At the r²SCAN+rVV10 level, a gadolinium dopant on a gallium site (GdGa) in gallium(III) antimonide shows a Gd–Sb nearest-neighbour bond length for charge 0 of 2.94 Å and a magnitude of the Gd displacement from its lattice site for defect charge 0 of 2.24 Å.